DFT results

Q: What does DFT (r2SCAN) give for MgV3O9 (C2/c) (remark: the magnetic order is undecided)?
A: The highest magnetic moment on any atom is 0.32 Bohr magnetons, the spontaneous magnetization is 0.06 T and the FM stabilisation energy against the most favourable competing order is 2 meV per magnetic atom.

Task: estimate the r2SCAN for the defects, against the other code's G0W0 band edges result for zircon (ZrSiO4).
Answer: p-type pinning level above the G0W0 valence band edge 1.53 eV and depth of the n-type pinning level below the G₀W₀ quasiparticle CBM 0.53 eV

Q: What does DFT (r2SCAN) give for the (10-14) facet of PbMg(BO3)2 (R-3)?
A: The adsorption energy of intact N2 (r²SCAN) is -0.26 eV.

Task: estimate the DFT (r2SCAN) result for Ti5NbC3 (C2/m).
Answer: Wulff-shape surface energy Σγ_hkl A_hkl/ΣA_hkl 2.079 J/m2, flatness of the minimum-surface-energy crystal shape 1.26, elongation of the Wulff polyhedron 1, degree of sphericity of the equilibrium crystal habit 0.86 and E_f of a 5 nm nanoparticle -0.448 eV atom⁻¹

Task: estimate the DFT (r2SCAN) result for V5Te4 (C2/m).
Answer: enthalpy of formation -0.54 eV atom⁻¹

Q: What does G0W0 from r2SCAN give for CaNb2O4 (Pbcm)?
A: The bandgap calculated with G0W0 is 2.09 eV.

Task: estimate the DFT (r2SCAN) result for BaSrAuSi3 (Fmmm).
Answer: ρ 5.61 g/cm^3, E_compound − E_competing phases 6 meV atom⁻¹, cohesive energy (E_coh) 4.21 eV atom⁻¹ and electronic DOS g(E_F) 0.13 per eV per atom

Task: estimate the r2SCAN+rVV10 result for LiTlMgSe3 (Cm).
Answer: elastic shear modulus 14 GPa and Young's modulus E 37 GPa

Task: estimate the r2SCAN+rVV10 result for LiMgVO4 (Cmcm).
Answer: total magnetic moment per atom 0.00 μ_B/atom

Q: What does r2SCAN+rVV10 give for SmBiO4 (C2/c) (remark: 4f moments left out)?
A: The total magnetic moment per atom is 0.00 μ_B/atom.

Task: estimate the hybrid DFT (HSE06) result for RbCuO (I4/mmm).
Answer: calculated E_g 2.69 eV

Task: estimate the G0W0 from r2SCAN result for Zn5TeSe4 (I-4m2).
Answer: bandgap calculated with G0W0 2.41 eV

Task: estimate the DFT (r2SCAN) result for MoCd8Zn7Si16P32 (I-4).
Answer: enthalpy of formation -0.29 eV atom⁻¹

Q: What does HSE06+D3 give for Ga3(BN4O12)(NO2)4(NO3)12 (I-4)?
A: The calculated E_g is 3.85 eV.

Q: What does DFT (r2SCAN) give for Mn8Ge (Fmmm)?
A: The spontaneous volume magnetostriction ω_s relative to the non-magnetic state is 37.30 % and the Σ_M is 7.66 %.

Task: estimate the DFT (r2SCAN) result for the (10-12) facet of Na3BrCl2 (P-3m1).
Answer: ionization energy 6.40 eV